First-principles data

| crystal | symmetry | system | method | remark | result |
|---|---|---|---|---|---|
| clean Ir(111) surface | - | surface Ir atom (bonded to 9 Ir, and to C of the adsorbate; 0.1 Å above the adsorbate-free surface's top heavy atom) beside the adsorbed product of the step AlMe2(OiPr) → AlMe(OiPr)* + Me*, adsorption density 0.98 nm⁻² | r²SCAN on r²SCAN+rVV10 geometries | the product may have lower forms | atoms-in-molecules (AIM) charge on Ir in the ground state 0.08 e; Bader charge on core-ionised Ir, counting the hole's positive charge -0.11 e |
| Mo | Im-3m | Ir on Mo's site | r²SCAN | - | net Bader charge of iridium -1.39 e; magnetic moment on the Ir atom 0 μ_B; relaxation volume -1.4 Å^3; shortest iridium-molybdenum distance 2.76 Å |
| one extra Ir atom in phosphosilicate glass whose P:Si atomic ratio is 1:8 | - | defect charge +1, energetically preferred site of each cell, arithmetic mean over cells | r²SCAN | the glass is a bond-switching model | Ir Bader charge 0.45 e; net magnetic moment (spin) 0.7 μ_B |
| HfC | Fm-3m | Ir on Hf's site | r²SCAN | - | net Bader charge of iridium 0.45 e; magnetic moment on the Ir atom 0 μ_B; relaxation volume -5.0 Å^3; shortest iridium-carbon distance 2.31 Å |
| an extra Ir atom in hydrogenated amorphous carbon (a-C:H) with 36% H | - | charge 0, mean over cells | r²SCAN | the glass is a bond-switching model; charge or spin leaves the guest in some cells | Bader charge of Ir in the initial state of the migration 0.38 e; initial-state total magnetic moment for migration 1 μ_B; first-neighbor distance of Ir at the starting point of the migration path 1.79 Å; lattice strain energy of the amorphous network before the migration jump 2.26 eV |
| an extra Ir atom in amorphous Ta3N5 | - | charge +2, mean over cells | r²SCAN | a learned potential made the glass; charge or spin leaves the guest in some cells | Bader charge of Ir in the initial state of the migration 0.88 e; initial-state total magnetic moment for migration 1 μ_B; first-neighbor distance of Ir at the starting point of the migration path 2.01 Å; lattice strain energy of the amorphous network before the migration jump 2.65 eV |
| interstitial Ir in amorphous ZrSiO₄ | - | charge q = +1, average of all cells | r²SCAN | a learned potential made the glass | Bader charge of Ir in the initial state of the migration 0.52 e; initial-state total magnetic moment for migration 0.0 μ_B; first-neighbor distance of Ir at the starting point of the migration path 2.04 Å; lattice strain energy of the amorphous network before the migration jump 2.04 eV |
| Ti₂CN | #141 | Ir_{Ti}, chemically ordered alloy | r²SCAN | - | net Bader charge of iridium 0.78 e; magnetic moment on the Ir atom 0 μ_B; relaxation volume 1.0 Å^3; shortest iridium-carbon distance 2.08 Å; shortest iridium-nitrogen distance 2.15 Å |